DFT results

Compound, Space group, System, Functional, Remark, Energy difference ΔE with respect to the P4/mmm phase [meV atom⁻¹]
NiFe, No. 221, -, r2SCAN, doubtful: it includes the strain energy of another functional's geometry, 114.3
Pb2ZrTiO6, R3m, -, revPBE, doubtful: it includes the strain energy of another functional's geometry, -30.20
AlIn, Pm-3m, -, PBE, doubtful, 31.76
Sr2InTaO6, No. 12, -, SevenNet-0+D3(BJ) (machine-learned potential), -, -91.22
PbBi, No. 166, -, PBE, doubtful, 7.14
LiInO2, P4/mmm, started as P4mm, MACE-MPA-0 (machine-learned potential), -, 0.00
ordered Cd0.5Zn0.5O, No. 156, -, AM05, -, -106.7
LiCuH2, No. 122, -, optB88-vdW, doubtful: it includes the strain energy of another functional's geometry, -94.05
Sr2HfMnO6, No. 123, starting symmetry: Pmmm, PET-OMat-S (machine-learned potential), -, -0.15
cubic ScPb2TaO6, -, -, SevenNet-l3i5 (machine-learned potential), -, -22.01
CdCoO3, No. 123, starting from the P4/mbm structure, PW91, doubtful: it includes the strain energy of another functional's geometry, 1.25
Pb2SnTiO6, No. 160, -, PBE+rVV10L, doubtful: it includes the strain energy of another functional's geometry, -23.98
NiAg, No. 166, -, rev-vdW-DF2, doubtful: it includes the strain energy of another functional's geometry, -10.49
PbSrHf2O6, No. 25, -, PBE, doubtful: it includes the strain energy of another functional's geometry, -15.62
Ba2ZrTiO6, No. 99, -, PBEsol, doubtful: it includes the strain energy of another functional's geometry, -10.04
MoCo, No. 221, -, PET-OMat-S (machine-learned potential), -, 131.4
Pb2ZrNbO6, No. 160, -, LAK, doubtful: it includes the strain energy of another functional's geometry, -11.77
Pb2SnHfO6, No. 99, -, SevenNet-0 (machine-learned potential), -, -22.81
NaLaTi2O6, No. 44, -, PBE, -, 12.06
NiCu, No. 65, -, MEAM (force field), -, 84.78
TaRu, No. 166, -, rev-vdW-DF2, doubtful: it includes the strain energy of another functional's geometry, 294.9
Sr2ZrHfO6, No. 87, -, PBE, -, -31.77
ordered Mg0.75Zn0.25O, No. 65, -, PBE, -, -1.67
CaPbZr2O6, P4mm, -, SevenNet-0 (machine-learned potential), -, -52.93
NiPd, No. 221, -, LAK, doubtful: it includes the strain energy of another functional's geometry, 31.31
NiPt, No. 221, -, EAM (force field), -, 31.72
Ba2SnTiO6, No. 123, Pmm2 starting configuration, r2SCAN, -, 0.03
Pb2HfTiO6, No. 160, -, MACE-MPA-0 (machine-learned potential), -, -26.07
Sr2PbNbO6, No. 87, -, LAK, doubtful: it includes the strain energy of another functional's geometry, -115.7
CuIn, No. 166, -, LDA, doubtful: it includes the strain energy of another functional's geometry, 46.10
Ca2ZrTiO6, No. 225, -, revPBE, doubtful: it includes the strain energy of another functional's geometry, -14.74
AgScSe2, No. 141, -, PBE, -, -85.36